Within r2SCAN+U, NiMnTi₂O₆ (space group R3, No. 146) is found to have a splitting between the top valence band and the next same-spin band of 0.08 eV.
monoclinic CuF₂ was studied in DFT (r2SCAN), where its splitting between the top valence band and the next same-spin band equals 0.15 eV.
Ba3CuTi2O8 (space group C2/m) was studied in DFT (r2SCAN), where its splitting between the top valence band and the next same-spin band equals 0.65 eV and its energy distance to the opposite-spin VBM equals 0.52 eV.
Within r2SCAN+rVV10, K3USb2Se6 (space group C2/m) is found to have a splitting between the top valence band and the next same-spin band of 0.06 eV.
CuNiP₂O₇ (space group C2, No. 5) was studied in r2SCAN+U, where its splitting between the top valence band and the next same-spin band equals 0.20 eV.
Within DFT (r2SCAN), SrMnGe (space group P4/nmm, No. 129) is found to have a splitting between the top valence band and the next same-spin band of 0.00 eV.
Tl₃MnCl₆ (space group P1̄, No. 2) was studied in r2SCAN+U+rVV10, where its splitting between the top valence band and the next same-spin band equals 0.02 eV.
Within r2SCAN+rVV10, Cs₂MnVSe₄ (space group Fddd, No. 70) is found to have a splitting between the top valence band and the next same-spin band of 0.00 eV.
Cs₂GdScS₄ (space group P3̄m1, No. 164) was studied in r2SCAN+rVV10, where its splitting between the top valence band and the next same-spin band equals 0.00 eV.
Cs₂PbNpS₄ (space group P2/m, No. 10) was studied in r2SCAN+rVV10, where its splitting between the top valence band and the next same-spin band equals 0.20 eV.
Within r2SCAN+U, La3MnGa5O14 (space group P321) is found to have a splitting between the top valence band and the next same-spin band of 0.00 eV.
Within r2SCAN+U, BaMo(BO3)2 (space group P-1) is found to have a splitting between the top valence band and the next same-spin band of 0.04 eV.
Within DFT (r2SCAN), BaCuMgF₇ (space group P2₁/c, No. 14) is found to have a splitting between the top valence band and the next same-spin band of 0.00 eV.
RbIrH₂Cl₈ (space group P1̄, No. 2) was studied in r2SCAN+rVV10, where its splitting between the top valence band and the next same-spin band equals 0.16 eV.
Within r2SCAN+rVV10, RbMnThS₄ (space group P1̄, No. 2) is found to have a splitting between the top valence band and the next same-spin band of 0.02 eV.
InMoO₄ (space group C2/c, No. 15) was studied in r2SCAN+U, where its splitting between the top valence band and the next same-spin band equals 0.00 eV.